First-principles data

With MACE-MPA-0 (machine-learned potential), we obtain for intermetallic CrFe2Cu [I4/mmm] (remark: without LO-TO splitting) a top zone-centre optical mode of 263 cm⁻¹. Calculations on the cobalt platinum nickel silicide CoPtNi2Si4 [Pmm2] with PET-OMat-S (machine-learned potential) (remark: without LO-TO splitting) yield a top zone-centre optical mode of 414 cm⁻¹.